At the rev-vdW-DF2 level, the tetragonal TaFePt2 (100) surface [I4/mmm] (thickness t = 7.7 Å) shows a magnetization M of 0.52 Bohr magnetons per atom.
According to GGA-PBEsol, a film with its surfaces parallel to the (11-20) planes of Pt2NiAg (~8 Å thick, outermost Ag replaced by Au) has a mean NN distance of 2.563 Å, a vertical height h between the lowest and highest atoms of 7.048 Å and a d_NN between a substituted site and the rest of the film of 2.719 Å.
According to LDA (VWN), tetragonal NbSiSe [P4/nmm] has an electronic density of states near the Fermi level (within about 0.2 eV) of 0.446 states/eV per atom.
At the TM level, a neutral vacant W site (Va_W) (site 1 of 4) in trigonal Ta2W4CN5 [P3m1] (48-atom simulation cell, with respect to the elemental phases) (remark: doubtful: it includes the strain energy of another functional's geometry) shows a formation enthalpy of 1.33 eV.
At the HSE06 level, Bi on the Pt site (Bi_Pt) (next to 6 Te) in monoclinic Pt2Te3 [C2/m] (1-in-12 replacement) shows an electronic density of states near the Fermi level (within about 0.4 eV) of 0.297 states/eV per atom.
At the r²SCAN level, Ni2Cu5 [Immm] shows an electronic density of states near the Fermi level (within about 0.4 eV) of 0.660 states/eV per atom.
According to GGA-PBEsol, the tetragonal ScNb2Si2 (100) surface [P4/mbm] (thickness t = 13.7 Å) has a surface energy σ of 2.78 J/m^2.
According to HSE06, a neutral Al vacancy in Sc4AgZn2Al [R-3m] (32-atom cell, from the pure elements) (remark: doubtful: it includes the strain energy of another functional's geometry) has a formation enthalpy of 2.08 eV.
According to GGA-PBEsol, Ga on the Zn site (Ga_Zn) (site 2 of 3) in tetragonal Zn3P2 (1-in-24 replacement) has a computed E_gap (HOMO-LUMO) of 0.000 eV.
According to MACE-MPA-0 (machine-learned potential), neutral Al on the As site (Al_As) (site 4 of 6) in trigonal In5AlAs6 [P3m1] (36-atom simulation cell, with respect to the elemental phases) has a formation enthalpy of 1.53 eV.
At the r²SCAN level, Se on the Cl site (Se_Cl) in monoclinic Rb2WF4Cl2 [C2/m] (1-in-8 replacement) shows an electronic density of states near the Fermi level (within about 0.4 eV) of 0.672 states/eV per atom.
According to LDA, a neutral In-on-Au antisite in Ba2AuInO4 [P4/mmm] (32-atom cell, from the pure elements) (remark: doubtful: it includes the strain energy of another functional's geometry) has a formation enthalpy of 0.41 eV.
At the GGA-PBEsol level, a neutral vacant Ir site (Va_Ir) in monoclinic Nb2IrSi2 [C2/m] (30-atom simulation cell, with respect to the elemental phases) shows a formation enthalpy of 1.56 eV.
At the HSE06 level, the (10-10) surface of Zr3PtNi2Zn3 [P-62m] (18.0 Å film) shows a computed E_gap of 0.00 eV.
At the HSE06 level, the orthorhombic Mn2Pt5Zn (100) surface [Pbam] (thickness t = 13.6 Å) (remark: doubtful: it includes the strain energy of another functional's geometry) shows a surface energy σ of 2.02 J/m^2.
At the HSE06 level, the orthorhombic Sc6IrCo5 (010) surface [Cmmm] (thickness t = 6.6 Å) shows a computed E_gap of 0.00 eV.
According to PET-OMAD-S (machine-learned potential), Cd on the Cu site (Cd_Cu) in monoclinic AgCu2O4 [C2/c] (1-in-8 replacement) has an energy of substitution of 0.34 eV.
According to r²SCAN, the orthorhombic FeF2 (010) surface [Pbcn] (thickness t = 11.5 Å) (remark: not the ground state; doubtful: the run may have ended in a false, metastable or unconverged electronic or spin state) has a surface energy σ of 0.62 J/m^2.
According to HSE06, Ga6In2As7Sb [Cm] has an atomic volume of 24.9 Å³ per atom.
At the r²SCAN level, cubic Sr6GeO8 [Fm-3m] shows a ΔH_f of -2.73 eV atom⁻¹.
At the r²SCAN level, Re on the Cu site (Re_Cu) in orthorhombic SrCuO2 [Cmcm] (1-in-8 replacement) shows a cell parameter a of 3.611 Å, a b of 16.31 Å, a unit-cell edge length c of 3.983 Å, an average distance from the impurity site to the 4 nearest atoms of 1.887 Å and a relative change in volume per atom of 2.910 %.
At the PBEsol+DMFT level, the (100) surface of BaFeRhAs2 [I-4m2] (7.9 Å film) shows a largest long-lived d-shell local moment in the paramagnetic state of 2.135 Bohr magnetons and a largest instantaneous d-shell magnetic moment of 2.442 Bohr magnetons.
At the GGA-PBEsol level, cubic Ag4Ta3NbO12 [Im-3m] shows a direction-averaged optical dielectric constant of 6.962, a mean long-wavelength refractive index of 2.639 and a Δn (n_e − n_o) of 0.000.
At the GGA-PBEsol level, orthorhombic Rh2B [Pnnm] shows a bulk modulus B_0 of 263 GPa.